Computed values

* alpha-quartz silicon(IV) oxide, interstitial H complexed with a N substitutional on O (H_i–N_O), charge -1, spin 1/2, about C1 symmetry, nucleus: O with 2 Si at 1.59 to 1.66 Å, 2.58 Å from the atom with the most spin: r2SCAN on HSE06 geometries (remark: this charge is never the stable one; in a test radical the isotropic part was over 25% off the all-electron value) a_iso(¹⁷O) -145 MHz, ¹⁷O anisotropic HFCC A_aniso (A∥ = A_iso + 2A_aniso) -5.44 MHz
* monoclinic HfO2 (P21/c), Si on Hf's site next to interstitial H, charge 0, spin 1/2, about C1 symmetry, nucleus: O with 3 Hf at 2.10 to 2.18 Å, 2.55 Å from the atom with the most spin: r2SCAN on HSE06 geometries (remark: this charge is never the stable one; in a test radical the isotropic part was over 25% off the all-electron value) a_iso(¹⁷O) -26.6 MHz, ¹⁷O anisotropic HFCC A_aniso (A∥ = A_iso + 2A_aniso) -5.01 MHz
* α-quartz germanium oxide (No. 152), Ge vacancy (V_Ge), charge -1, spin 1/2, about C1 symmetry, nucleus: O with 1 Ge at 1.77 Å, with the most spin: HSE06 (remark: this charge is never the stable one) a_iso(¹⁷O) -35.9 MHz, ¹⁷O anisotropic HFCC A_aniso (A∥ = A_iso + 2A_aniso) -139 MHz, ¹⁷O quadrupole coupling constant -14.8 MHz, asymmetry of the EFG tensor 0.86, atomic spin population (Voronoi partitioning) 0.960 electrons, integrated s spin density inside the atomic PAW sphere 0.012 electrons
* ordered Hf0.5Zr0.5O2 (No. 7), interstitial O (O_i), polar orthorhombic phase, Hf and Zr in alternate (001) planes, charge -1, spin 1/2, about C1 symmetry, nucleus: O with 2 Hf at 2.06 to 2.15 Å and 1 Zr at 2.09 Å, 2.51 Å from the atom with the most spin: r2SCAN on HSE06 geometries (remark: this charge is never the stable one; in a test radical the isotropic part was over 25% off the all-electron value) a_iso(¹⁷O) -6.49 MHz, ¹⁷O anisotropic HFCC A_aniso (A∥ = A_iso + 2A_aniso) -5.41 MHz
* α-aluminium oxide (No. 167), O vacancy (V_O), charge -1, spin 1/2, about C1 symmetry, nucleus: O with 4 Al at 1.81 to 2.02 Å, 4.29 Å from the atom with the most spin: PBEsol on HSE06 geometries (remark: this charge is never the stable one) a_iso(¹⁷O) -81.3 MHz, ¹⁷O anisotropic HFCC A_aniso (A∥ = A_iso + 2A_aniso) -6.42 MHz, ¹⁷O quadrupole coupling constant 2.29 MHz, atomic spin population (Voronoi partitioning) 0.058 electrons
* sinoite (disilicon dinitride oxide), Si vacancy complexed with the N vacancy (V_Si–V_N), charge +1, spin 1, about C1 symmetry, nucleus: O with 2 Si at 1.61 to 1.65 Å, 6.53 Å from the atom with the most spin: PBEsol on HSE06 geometries a_iso(¹⁷O) -7.79 MHz, ¹⁷O anisotropic HFCC A_aniso (A∥ = A_iso + 2A_aniso) -1.96 MHz, ¹⁷O quadrupole coupling constant -5.37 MHz, atomic spin population (Voronoi partitioning) 0.024 electrons
* baddeleyite (zirconium oxide), Zr vacancy (V_Zr), charge -1, spin 1/2, about C1 symmetry, nucleus: O with 2 Zr at 1.92 to 1.97 Å, 2.57 Å from the atom with the most spin: PBEsol on HSE06 geometries (remark: the state is in doubt) a_iso(¹⁷O) -4.47 MHz, ¹⁷O anisotropic HFCC A_aniso (A∥ = A_iso + 2A_aniso) -5.11 MHz, ¹⁷O quadrupole coupling constant 1.13 MHz, atomic spin population (Voronoi partitioning) 0.032 electrons
* anatase TiO2 (I41/amd), Cu on Ti's site, charge 0, spin 3/2, about C2v symmetry, nucleus: O with 2 Ti at 1.88 to 1.96 Å and 1 Cu at 1.96 Å, 1.96 Å from the atom with the most spin, mean of 2 alike: r2SCAN on HSE06 geometries (remark: a lower, rearranged state exists; in a test radical the isotropic part was over 25% off the all-electron value) a_iso(¹⁷O) -24.0 MHz, ¹⁷O anisotropic HFCC A_aniso (A∥ = A_iso + 2A_aniso) -7.47 MHz
* zircon-type hafnium(IV) silicate, O vacancy (V_O), charge -3, spin 1/2, about Cs symmetry, nucleus: O with 1 Si at 1.63 Å and 2 Hf at 2.12 to 2.25 Å, 3.73 Å from the atom with the most spin, mean of 2 alike: PBEsol on HSE06 geometries (remark: the state is in doubt) a_iso(¹⁷O) -5.46 MHz, ¹⁷O anisotropic HFCC A_aniso (A∥ = A_iso + 2A_aniso) -0.95 MHz, ¹⁷O quadrupole coupling constant -2.75 MHz, atomic spin population (Voronoi partitioning) 0.019 electrons